DFT results

| crystal | symmetry | system | method | remark | result |
|---|---|---|---|---|---|
| cubic Mg3VS4 | Pm-3m | temperature: 300 | Boltzmann equation in r²SCAN+rVV10 | without scattering by spins | isotropically averaged lattice contribution to the thermal conductivity at 300 K (vdW-corrected r2SCAN) 22.9 W/mK; minimum principal component of κph(300 K) from the BTE at the r²SCAN level 22.92 W/mK; lattice thermal conductivity anisotropy ratio κ_max/κ_min at 300 K (BTE, r2SCAN) 1.00 |
| rhombohedral SbSiTe3 | R-3 | - | r²SCAN+D4 | - | ΔEf -0.14 eV per atom |